DFT results

Within r²SCAN, SrRh₄B₄ in No. 86 is found to have a DOS at the Fermi level of 0.45 per eV per atom.
La₄PdAl in No. 11 was studied in r²SCAN, where its DOS at the Fermi level equals 1.00 per eV per atom.
Within r²SCAN, HfZr2Pd5 in Pbam is found to have a DOS at the Fermi level of 0.62 per eV per atom.
Within r²SCAN, CoGa₄Al in No. 140 is found to have a DOS at the Fermi level of 0.38 per eV per atom.
Within r²SCAN, V in No. 227 is found to have a DOS at the Fermi level of 1.53 per eV per atom.
Ca₃LaZn₈ in No. 156 was studied in r²SCAN, where its DOS at the Fermi level equals 0.42 per eV per atom.
NpFe2Ge2 in C2/m was studied in r²SCAN, where its DOS at the Fermi level equals 0.51 per eV per atom.
TaV3Te8 in P-6m2 was studied in r²SCAN+rVV10, where its DOS at the Fermi level equals 0.30 per eV per atom.
Within r²SCAN, Rh5AuAl4 in P4/mmm is found to have a DOS at the Fermi level of 0.30 per eV per atom.
Ca₅Ni₁₅B₄ in No. 194 was studied in r²SCAN, where its DOS at the Fermi level equals 0.38 per eV per atom.
Within r²SCAN, ordered Cu₇Ge₀.₅Si₀.₅ in No. 38 is found to have a DOS at the Fermi level of 0.28 per eV per atom.
Y₆Mg₂₃Sn in No. 225 was studied in r²SCAN, where its DOS at the Fermi level equals 0.55 per eV per atom.
Within r²SCAN, Sc₅ZrN₄ in No. 12 is found to have a DOS at the Fermi level of 0.31 per eV per atom.
Within r²SCAN, SrMg₁₁Cu in No. 12 is found to have a DOS at the Fermi level of 0.48 per eV per atom.
Pd₁₃Si₂ in No. 2 was studied in r²SCAN, where its DOS at the Fermi level equals 0.53 per eV per atom.
AgZnAl₄ in No. 12 was studied in r²SCAN, where its DOS at the Fermi level equals 0.33 per eV per atom.